DFT results

Crystal & Case & Functional & Remark & Result \\
\hline
Si(100)-(2×1) passivated with one H per dimer atom (two per dimer) & etch step (*Si)2(*SiH)Si(OH) + OH(g) → Si-O-Si, with the radical bridging the two atoms whose bond has parted (OH• breaking the Si-Si dimer bond), A = 1.18 nm² per surface cell & r²SCAN+rVV10 & its electronic state is in doubt & zero-point vibrational energy correction to the reaction energy, separated reactants to product 0.18 eV \\
hydrogenated amorphous silicon carbonitride (SiCN:H) with 39% H (modelled as Si36N22C28H54) & reaction Si-C + HCl → Si-Cl + H-C of one molecule with one Si-C bond, at one 1.91 Å bond picked as typical, with the attacked Si bonded to 1 N and 3 C, and the leaving C to 4 Si at angles of 99°, 102° and 108° to the bond & r²SCAN+rVV10 & the glass is a bond-switching model; the molecule splits at another bond first & ΔE_ZPE for the reaction (starting from the free gas and the empty glass) 0.14 eV \\
amorphous HfO2 & reaction Hf-O + H2 → Hf-H + H-O of one molecule with one Hf-O bond, at one 1.91 Å bond picked for a low product, with the attacked Hf bonded to 6 O, and the leaving O to 2 Hf at an angle of 140° to the bond & r²SCAN+rVV10 & a learned potential made the glass; the attacked bond doesn't fully break & ΔE_ZPE for the reaction (starting from the free gas and the empty glass) 0.24 eV \\
hydroxyl-terminated α-Al2O3(0001), 15.3 bridging OH per nm² & reaction O-H* + (O)2HfCl2* → (O)3HfCl* + HCl (later ligand exchange; following O-H* + HfCl4 → O-HfCl3* + HCl and then O-H* + O-HfCl3* → (O)2HfCl2* + HCl; the grafted Hf is bonded to two O and two OH of the surface), lateral cell area of 1.37 nm² & r²SCAN+rVV10 & - & zero-point energy correction to the reaction energy to the separated products -0.15 eV \\
H-covered Si(001)-2×1 & reaction H(g) + H* → H2(g) (abstraction by a radical) at a surface Ge atom next to Si, lateral cell area of 2.36 nm² & r²SCAN+rVV10 & - & ΔZPE of reaction (separated reactants → separated products) 0.07 eV \\
(01-12) face of α-AlF3 after addition of one AlF3 formula unit & ligand transfer F* + SiBr4 → Br* + SiFBr3, which hands Br to the added Al atom (originally bonded to 5 F), A = 1.92 nm² per surface cell & r²SCAN+rVV10 & the product has a lower form & ΔZPE of reaction (separated reactants → separated products) -0.01 eV \\
amorphous InGaZnO4 with 6.9 OH groups per square nanometer & reaction O-H* + O-SiCl3* → (O)2SiCl2* + HCl (later ligand exchange; following O-H* + SiCl4 → O-SiCl3* + HCl; the grafted Si is bonded to one O of the surface), lateral cell area of 1.16 nm² & r²SCAN+rVV10 & may be largely strain; one patch of a glass that a learned potential made & zero-point energy correction to the reaction energy to the separated products -0.11 eV \\
clean TiC(100) surface & etch step Cl2(g) → 2 Cl (each on 1 Ti) (Cl2 breaking its Cl-Cl bond), A = 1.21 nm² per surface cell & r²SCAN+rVV10 & - & zero-point vibrational energy correction to the reaction energy, separated reactants to product 0.02 eV \\
H-passivated Si(001)-(2×1) with one P atom immediately below the reaction site & reaction SiH2(g) + H* → SiH3* (insertion in a surface bond) at a surface Si atom, lateral cell area of 2.36 nm² & r²SCAN+rVV10 & a structure isn't fully relaxed & zero-point vibrational energy (ZPVE) correction to the reaction energy of the product relative to the separated reactants 0.15 eV \\
clean w-ZnO(10-10) & ligand transfer O* + PCl3 → O-PCl2* + Cl*, which hands Cl to a top Zn atom (originally bonded to 3 O), A = 1.34 nm² per surface cell & r²SCAN+rVV10 & - & zero-point vibrational energy correction to the reaction energy, separated reactants to product 0.02 eV \\
α-cristobalite SiO2(101) surface with a single-silanol density of 4.9 nm⁻² & reaction O-H* + Hf(NEtMe)4 → O-Hf(NEtMe)3* + HNEtMe (first ligand exchange), lateral cell area of 1.63 nm² & r²SCAN+rVV10 & other bonds change too & ΔZPE of reaction (separated reactants → separated products) 0.06 eV \\
clean Si(001)-2×1, strained by −3.0% in its plane & reaction Al (adatom) + Si (top layer) → Al (top layer) + Si (adatom) (an adatom's exchange into the top layer), 2.22 nm² cell & r²SCAN+rVV10 & - & ΔE_ZPE of the reaction 0.00 eV \\
slab of Ge(111) whose top-layer atoms are each capped with one H & etch step (*Ge)GeH3 + H(g) → *Ge• + GeH4(g) (H• breaking the last Ge-Ge back bond; once the site has reacted with 2 H2), 1.25 nm² slab model & r²SCAN+rVV10 & may include the relief of strain in an etched pit & ΔZPE of reaction (isolated reactants to isolated products) 0.16 eV \\
ZrSiO4 (amorphous) & reaction Zr-O + H2O → Zr-OH + H-O of one molecule with one Zr-O bond, attack on Zr bonded to 7 O, cleaving one typical 2.12 Å bond to O that links 3 Zr, at 109° and 132° to that bond & r²SCAN+rVV10 & a learned potential made the glass; other bonds change too; the attacked bond doesn't fully break; includes a lasting rearrangement of the glass & ΔE_ZPE for the reaction (starting from the free gas and the empty glass) 0.11 eV \\
otherwise H-covered 4H-SiC(0001) & reaction H(g) + CH3* → CH2* + H2(g) (abstraction by a radical) at a surface Si atom, neighbouring Si site occupied by H, cell area 0.98 nm² & r²SCAN+rVV10 & - & ΔZPE of reaction (separated reactants → separated products) -0.09 eV \\
fluorinated m-ZrO2(-111) with 18.0 F/nm² & ligand transfer F* + Si(CH3)4 → CH3* + SiF(CH3)3, which hands CH3 to a top Zr atom (originally bonded to 5 F and 3 O), A = 1.33 nm² per surface cell & r²SCAN+rVV10 & other bonds change too; the product has a lower form; the starting site has a lower form; the surface is metastable, as it has a lower form & ΔZPE of reaction (separated reactants → separated products) 0.00 eV \\